[ωB97M-V//r2SCAN+rVV10] MgF2(110) slab, ligand transfer F* + AlCl3 → Cl* + AlFCl2, which hands Cl to a top Mg atom (originally bonded to 5 F), cell area 1.58 nm² (remark: not checked against measurements): adsorption energy before reaction (negative if bound) = -2.42 eV
[r2SCAN+rVV10] (111)-oriented bixbyite Y2O3 with a clean surface, ligand transfer O* + NbCl5 → O-NbCl4* + Cl*, which hands Cl to a top Y atom (originally bonded to 5 O), cell area 1.94 nm² (remark: not checked against measurements): adsorption energy before reaction (negative if bound) = -4.10 eV